Computed values

According to hybrid DFT (HSE06), the Te_Mg defect in ilmenite-type magnesium metagermanate (space group R-3) (1 out of 8) has a lattice constant a of 5.001 Å, a lattice constant c of 13.99 Å, a mean distance from the doped site to its 6 nearest neighbours of 2.512 Å and a change in volume per atom of 4.463 %.

According to DFT (PBEsol), the (010) surface of orthorhombic Nb3Ru intermetallic (space group Immm) (slab thickness = 9.0 Å) has a density of states within about 0.2 eV of the Fermi level of 0.856 states/eV per atom.

According to hybrid DFT (HSE06), W substituting for Pt in PtTe (space group R-3m) (1 in 14) (remark: doubtful: it includes the strain energy of another functional's geometry) has a substitution energy of 2.1 eV.

At the DFT (PBEsol) level, a neutral Si vacancy (next to 4 Mo, 6 Si, 1 Ta and 1 Ti) in TiMo2TaSi4 (space group Pmm2) (32-atom cell) shows a density of states within about 0.4 eV of the Fermi level of 0.549 states/eV per atom.

According to DFT (r2SCAN), a monoclinic Pb4SnSe4Te(010) slab (space group Cm) (slab thickness = 8.7 Å) has an ionization energy of 4.6 eV.

According to DFT (PBEsol), a neutral H interstitial in TlCdSbCl6 (space group P312) (27-atom cell, from the pure elements) has a formation energy of 1.5 eV.

According to DFT (r2SCAN), orthorhombic Al2B3As3Sb2 (space group Imm2) has a density of states within about 0.2 eV of the Fermi level of 0.049 states/eV per atom.

At the DFT (PBEsol) level, the V_F⁰ defect in trigonal rubidium lithium palladium fluoride (RbLiPdF6) (space group P312) (supercell size: 27 atoms) shows a net spin moment of the cell of 1 μB and a largest spin moment on one atom of 0.527 μB.

According to LAK, the Br_I defect (site 3 of 3) in monoclinic gallium(II) iodide (GaI2) (space group Cm) (1 out of 16) (remark: doubtful: it includes the strain energy of another functional's geometry) has a substitution energy of -0.5 eV.

According to DFT (PBEsol), Hg substituting for Al in Ir7Al (space group Fm-3m) (1 in 4) has a substitution energy of 3.6 eV.

According to DFT (PBEsol), the (001) surface of orthorhombic Pd3CuZn intermetallic (space group Cmcm) (slab thickness = 8.1 Å) has a work function of 5.0 eV.

At the hybrid DFT (HSE06) level, chalcopyrite MgSnSb2 shows a computed smallest direct gap of 0.980 eV.

At the DFT (LDA) level, an atomically thin sheet of monoclinic tantalum tin sulfide (TaSn3S8) (space group C2/m) (1L) shows a work function of 5.7 eV.

According to DFT (r2SCAN), the (110) surface of cubic LiNbOsSn intermetallic (space group F-43m) (slab thickness = 6.7 Å) has a computed band gap of 0.0 eV.

At the PBEsol+U level, the (11-20) surface of trigonal indium manganese vanadium fluoride (InMnVF6) (space group P312) (slab thickness = 5.5 Å) shows an ionization energy of 5.4 eV.

At the DFT (r2SCAN) level, the In_Ga⁰ defect (site 1 of 2) in monoclinic indium gallium aluminum arsenide (InGa2AlAs4) (space group Pm) (supercell size: 32 atoms) shows a computed widest gap near the Fermi level of 0.721 eV and a computed gap between filled and empty levels of 0.721 eV.